{"formula": "ordered PI₃.₅Cl₂.₅O₃", "sg": "P1", "xc": "r2SCAN+D4", "ρ [g/cm^3]": 3.36, "E_compound − E_competing phases [meV/atom]": 72}